First-principles data

optB88-vdW predicts that a (100) slab of tetragonal CdKAs (space group P4/nmm) (9.0 Å film) has a conduction band minimum below the vacuum level of 2.81 eV.
r2SCAN predicts that cubic Ga4InMgO8 (space group F-43m) has a reflectivity R(λ = 589 nm) of 5.548 %, a refractive index at a wavelength of 589 nm of 1.008, an imaginary part of the refractive index at 589 nm of 0.487, a refractive index at a wavelength of 193 nm of 2.326 and an imaginary part of the refractive index at 193 nm of 0.403.
LDA gives a substitutional Si impurity at the O site (site 1 of 3) in gamma-trititanium pentaoxide (1 in 20) an average DOS within approximately ±0.4 eV of the Fermi level of 0.631 states/eV per atom.
PBEsol predicts that ScV2B6 (space group P6/mmm) has an elastic modulus C33 of 439.1 GPa, an elastic modulus C44 of 247.7 GPa, a ν_VRH of 0.140, a longitudinal sound speed in the polycrystalline material of 11.19 km/s, a transverse sound velocity v_t of the polycrystalline aggregate of 7.237 km/s and a Debye temperature derived from elastic moduli of 1170 K.
r2SCAN gives a (100) slab of orthorhombic TaAsTe (space group Immm) (7.1 Å film) a surface energy γ of 1.02 J/m².
rSCAN predicts that Zr2WCrMo2 (space group C2/m) (remark: doubtful: it includes the strain energy of another functional's geometry) has an E_form of -0.05 eV atom⁻¹.
HSE06 predicts that monoclinic HgCd2Se2Te (space group Cm) has a calculated maximum bandgap in the neighbourhood of the Fermi energy of 0.757 eV and a calculated HOMO-LUMO gap of 0.757 eV.
PBEsol predicts that a neutral Zr vacancy defect (14-fold site) in hexagonal Sn2CoZr6 (space group P-62m) (27-atom cell) has an average DOS within approximately ±0.4 eV of the Fermi level of 1.035 states/eV per atom.
r2SCAN predicts that orthorhombic AuCu2Co2Hf3 (space group Ama2) has a ρ_calc of 12.89 g/cc, a mean distance to the closest neighbouring atom of 2.574 Å, an a of 6.334 Å, a unit-cell edge length b of 11.71 Å, a unit-cell edge length c of 6.792 Å and an average distance between Au and its 12 nearest neighbours of 2.901 Å.
r2SCAN gives rhombohedral Ga3B2P3Sb2 (space group R3m) an average DOS within approximately ±0.4 eV of the Fermi level of 0.111 states/eV per atom.
mTASK predicts that a (001) slab of monoclinic Co5Ir2 (space group C2/m) (11.2 Å film) has an average DOS within approximately ±0.2 eV of the Fermi level of 0.668 states/eV per atom, a spin polarization near E_F of -61.62 % and a largest atomic spin magnetic moment of 2.352 μB.
r2SCAN gives La substituting for Nb (12-fold site) in Nb5Te4 (space group I4/m) (1 in 15) an a of 10.54 Å, a unit-cell edge length c of 3.673 Å, a mean distance between the dopant and its 12 nearest neighbours of 3.117 Å and a volume change per atom of 2.074 %.
LDA predicts that a (10-10) slab of hexagonal NiHf2AsP (space group P63/mmc) (6.5 Å film) (remark: doubtful: it includes the strain energy of another functional's geometry) has a surface energy γ of 2.22 J/m².
HSE06 predicts that monoclinic Ag2Au6Mn (space group C2/m) has an average DOS within approximately ±0.2 eV of the Fermi level of 0.230 states/eV per atom, a spin polarization near E_F of -0.54 % and a largest atomic spin magnetic moment of 4.584 μB.
LDA predicts that a (100) slab of tetragonal GaZrSe (space group P4/nmm) (7.3 Å film) (remark: doubtful: it includes the strain energy of another functional's geometry) has a surface energy γ of 1.57 J/m².
r²SCAN+SOC predicts that a (110) slab of tetragonal In2TaTi3 (space group P4/mmm) (9.3 Å film) has an average DOS within approximately ±0.2 eV of the Fermi level of 1.321 states/eV per atom.
mTASK gives a substitutional Re impurity at the Sn site in Sr2PbO4-type cadmium orthostannate (1 in 4) a total spin moment per cell of 3 μB.
HSE06 gives neutral antisite W on the Te sublattice in trigonal Mo2WS5Te (space group P3m1) (36-atom cell) a total spin moment per cell of 2 μB and a largest atomic spin magnetic moment of 1.099 μB.
As measured, undoped Sc2S3 (Fddd) has a band gap of 2.8 eV. HSE06 gives a neutral Sc vacancy defect (site 2 of 2) in monoclinic Sc2S3 (scandium sesquisulfide) (space group C2/c) (30-atom cell) a calculated maximum bandgap in the neighbourhood of the Fermi energy of 1.409 eV, a calculated HOMO-LUMO gap of 0.000 eV, a total spin moment per cell of 2.999 μB and a largest atomic spin magnetic moment of 0.421 μB.
AM05 predicts that trigonal Ni3Sr2 (space group P-3m1) has an average DOS within approximately ±0.2 eV of the Fermi level of 0.895 states/eV per atom.
WC gives cubic SnP2 (space group Pa-3) an average DOS within approximately ±0.4 eV of the Fermi level of 0.246 states/eV per atom.
PBEsol predicts that orthorhombic Ti5W3Si8 (space group Pmm2) has an average DOS within approximately ±0.4 eV of the Fermi level of 0.536 states/eV per atom.
r2SCAN gives the (001) surface of CaO2 (space group Immm) (9.1 Å film) a surface energy γ of 0.84 J/m².
As measured, undoped SiO2 (amorphous) has a band gap of 8.8 eV (photoconductivity threshold taken as the gap). RS-DDH gives Nb substituting for Si (site 1 of 2) in SiO2 (space group C2/c) (1 in 18) (remark: doubtful) a calculated maximum bandgap in the neighbourhood of the Fermi energy of 5.274 eV.
PBEsol predicts that tetragonal Al4Nb2Zr (space group I4/mmm) has a volume of 17.3 Å3/atom.
vdW-DF-C09 predicts that hexagonal TlYMg (space group P-62m) (remark: doubtful: it includes the strain energy of another functional's geometry) has an E_form of -0.39 eV atom⁻¹.
r2SCAN gives a neutral Cr vacancy in HfCrAl4 (space group Pmma) (24-atom cell) an average DOS within approximately ±0.4 eV of the Fermi level of 0.463 states/eV per atom, a spin polarization near E_F of -6.11 %, a total spin moment per cell of 6.736 μB and a largest atomic spin magnetic moment of 2.358 μB.
When undoped LaGaO3 (orthorhombic perovskite, Pnma) is measured, the band gap is 4.4 eV. PBEsol gives a substitutional Ca impurity at the La site in orthorhombic perovskite lanthanum gallium oxide (1 in 8) (remark: doubtful: the moment doesn't fit the electron count, so bands are partly filled on this k-mesh) a calculated maximum bandgap in the neighbourhood of the Fermi energy of 3.681 eV and a calculated HOMO-LUMO gap of 0.000 eV.
r²SCAN+SOC predicts that tetragonal Ru2MoTi3 (space group P4/mmm) has an average DOS within approximately ±0.2 eV of the Fermi level of 0.658 states/eV per atom.
TASK gives an ultrathin sheet of monoclinic Mn2PbBr6 (space group C2/m) (2 layers) a net magnetic moment μ of 1.11 Bohr magnetons per atom.
r2SCAN gives a (010) slab of orthorhombic PdIrNb2Si2 (space group Pmc21) (7.3 Å film) a surface energy γ of 2.76 J/m².
PBEsol gives a substitutional Sr impurity at the Lu site in zircon lutetium vanadate (1 in 6) (remark: doubtful: the moment doesn't fit the electron count, so bands are partly filled on this k-mesh) a total spin moment per cell of 0.659 μB and a largest atomic spin magnetic moment of 0.052 μB.